Simulation summary

F-doped (10-11)[1-210] symmetric tilt GB in hcp Ru, one solute atom per 0.66 nm² | r²SCAN (remark: not checked against measurements) | segregation energy to the free surface, referenced to a substitutional solute in bulk Ru, without solute migration to another surface site after cleavage (negative favours segregation) -3.88 eV